First-principles data

Crystal & System & Theory & Remark & Impurity segregation energy from substitutional solution in bulk rhodium, energetically most favourable site (negative if bound) [eV] \\
\hline
Hf impurity at the Σ5 (210)[001] symmetric tilt grain boundary in face-centered cubic Rh & 0.81 nm² per solute atom & RPBE & the same calculation in r2SCAN missed its lab check & -0.45 \\